1. a-InZnO (In:Zn = 5:1), In atom (neighbours O at 2.01, 2.04, 2.18, 2.28 and 2.31 Å; nearest metal Zn at 3.06 Å; 2.42 Å from the defect) at an O vacancy (charge +2; the missing O was bonded to 3 In and 1 Zn; nearest metals Zn at 2.1 Å, In at 2.4 Å, In at 2.5 Å, In at 2.6 Å and In at 3.1 Å): HSE06 on r2SCAN geometries (remark: such values missed their lab check, which had only other elements; a learned potential made the glass) ¹¹⁵In NQCC (C_Q) -474 MHz, η (EFG) 0.50
2. single oxygen vacancy with an added NH unit near the amorphous HfO2/amorphous In2O3 heterointerface, 1.0 Å deep in a-HfO2, measured from interface 1: r2SCAN (remark: one site in one model; one charge is only metastable; the passivant doesn't stay bonded at the defect; the defect moves or rebonds away from this site; a nearby site is lower; a lower state of another sort isn't counted; includes a wider rearrangement of the stack; its depth differs with its charge; the same calculation in HSE06 missed its lab check) defect level (+5/+4) above E_V of a-In2O3 1.13 eV
3. reaction Cu(hfac)(vtms)* → Cu(CF3C(O)CC(CF3)O)(vtms)* + H* on Al/Cu-terminated θ-CuAl2(101), hfac: hexafluoroacetylacetonate, vtms: vinyltrimethylsilane, SiC5H12: harmonic transition-state theory on rev-vdW-DF2 (remark: this method missed its lab check on barriers; a much lower path may exist) lg(k_fwd/s⁻¹) at 200 °C -3.7, lg(k_fwd/s⁻¹) at 300 °C -0.7, lg(k_fwd/s⁻¹) at 400 °C 1.4, log10 of the probability of reaction per surface impingement from the gas at 300 °C -0.6
4. cristobalite-like germanium diselenide (space group I-42d, #122), interstitial silver atom: DD-RSH-CAM closest silver–selenium distance, charge state +1 2.64 angstrom, closest silver–selenium distance, charge state -1 2.62 angstrom, closest silver–selenium distance, charge state -2 2.63 angstrom
5. aqueous cleavage of the Si-H bond of SiH(NH2)2-H (a cluster model of hydrogen-rich nitride or polysilazane) by F⁻, associative pathway, 3 additional explicit waters, etchant concentration 1 mol/L: PBE0-D3(BJ)/SMD//B3LYP-D4 (remark: this method missed its lab check; the change with temperature is unreliable) base-10 logarithm of the per-bond Eyring rate in s⁻¹ at 80 °C and an etchant concentration of 1 mol L⁻¹ -0.5
6. Mo3Al (space group Pm-3n, #223), Cr3Si structure, sheared on the (001) plane in the [110] direction, all other stresses zero: r2SCAN (remark: not checked against measurements) engineering shear strain at peak shear stress 31.5 %
7. 4H-silicon carbide, antisite carbon on the silicon sublattice neighboring a vacancy on the silicon sublattice, one Si(h) and one Si(k) site, total magnetic moment 2 μB in charge state 0 and 3 μB in charge state -1, metastable configuration for charge 0: HSE06 + one-dimensional multiphonon theory (remark: may be a broken-symmetry spin state; the spin is unsure; other routes probably dominate; such values missed their lab check badly, and real capture can be far faster) σ_p (direct multiphonon, 300 K, q = -1) 1.4e-19 cm², σ_p (direct multiphonon, 150 K, q = -1) 1.7e-19 cm², σ_p (direct multiphonon, 450 K, q = -1) 2.3e-19 cm², hole trapping coefficient at 300 K via direct multiphonon emission, trap charge state -1 prior to capture 1.3e-12 cm³/s, activation energy of the hole capture cross section near 300 K for charge state -1 0.01 eV
8. near-interface V_O–Cl complex for SiO2 on Si0.75Ge0.25(001) pseudomorphically strained to Si, 0.3 Å from interface 1 on the Si0.75Ge0.25 side: HSE06 (remark: one site in one model; not checked against measurements) E_pass (vs. Cl2 molecules, E_F at Si0.75Ge0.25 midgap, exothermic if negative) -1.29 eV, passivation reaction energy (negative if exothermic) from HCl, releasing 1/2 H2, Fermi level at mid-gap of Si0.75Ge0.25 -0.31 eV
9. otherwise H-passivated (110) surface of Si, band of the antisymmetric Ge-H stretch of GeH3 bonded to Ge (2 modes per cell) at the reacting site after the step Ge2H6(g) → GeH3* + GeH3* (at two bonded surface atoms (bare Ge and bare Ge)), slab model with a cell area of 1.3 nm²: r2SCAN+rVV10 (remark: the product may have lower forms) intensity-weighted mean harmonic frequency 2131 cm-1, band position with Morse anharmonic correction 2054 cm-1, harmonic wavenumber with deuterium substituted for hydrogen 1520 cm-1
10. substrate-free (100) film of beta-Ga2O3 (C2/m) made up of 6 cationic layers, Miller indices w.r.t. a = 12.2, b = 3.0, c = 5.8 Å, 2 by 1 supercell, clean, 1 V_O and 2 Zn_Ga per 35 Å², dopants in the outermost cation plane: PBEsol on r2SCAN+rVV10 geometries (remark: not checked against measurements) solution energy (taking up wurtzite ZnO and giving off β-Ga2O3) 0.393 eV per Zn, doping-induced shift of the dopant-side vacuum level relative to the far-side vacuum level -0.28 eV
11. silicon carbodiimide nitride (space group Aea2, #41), platinum at the silicon position: DD-RSH-CAM closest platinum–nitrogen distance, charge state +2 1.86 angstrom, Pt off-site displacement, q = +2 0.28 angstrom, closest platinum–nitrogen distance, charge state +1 1.91 angstrom, Pt off-site displacement, q = +1 0.36 angstrom, closest platinum–nitrogen distance, charge state 0 1.96 angstrom, Pt off-site displacement, q = 0 0.41 angstrom
12. As on Si's site near the interface of SiO2 on Si(001) (model 3), site in the amorphous SiO2 film, 1.6 Å off interface 2, CN = 4 (O): TASK (remark: one site in one model; not converged with the cell's size; the same calculation in HSE06 missed its lab check) trap energy E_T − E_V for the +1/0 transition, referenced to the Si valence band 0.25 eV
13. surface reaction NiCl2* + H* → NiCl* + HCl* on NiSi(010) (setting b < a < c) with a mixed Ni/Si surface termination: harmonic transition-state theory on rev-vdW-DF2 (remark: this method missed its lab check on barriers; the surface itself rearranges) log10 of the forward rate coefficient in s⁻¹ per surface site at 200 °C, for unit coverages of the reactants 0.9, log10 of the forward rate coefficient in s⁻¹ per surface site at 300 °C, for unit coverages of the reactants 3.1, log10 of the forward rate coefficient in s⁻¹ per surface site at 400 °C, for unit coverages of the reactants 4.7, common logarithm of the rate constant of the back reaction in s⁻¹ per site, at 300 °C and unit coverages 10.7
14. bare WC(0001), ending in W, ordered monolayer of the thiol C10H5F17S (R-SH → RS* + ½ H2, R = 1H,1H,2H,2H-perfluorodecyl), packing density 2.73 molecules/nm², 1 per supercell: rev-vdW-DF2 n(gauche) for the tail bonds 1 per cell, average number of bonds to the surface 3 per molecule, average S–W bond length (molecule–surface) 2.42 angstrom
15. aqueous HF cleavage of the Si-O bond of Si(OH)2-O in a Si(OH)2O(SiH2O)3 ring cluster for SiO2, associative pathway, 3 additional explicit waters, etchant concentration 1 mol/L: PBE0-D3(BJ)/SMD//B3LYP-D4 (remark: this method missed its lab check) ΔG(isolated reactants → Si–O cleavage TS4) at 25 °C 50.1 kJ mol⁻¹
16. wurtzite GaN (space group P63mc), interstitial W, charge +2, spin 1, about Cs symmetry, nucleus: Ga with 4 N at 1.91 to 2.00 Å, 2.86 Å from the atom with the most spin: r2SCAN on HSE06 geometries net unpaired spin inside the atomic Voronoi polyhedron 0.016 electrons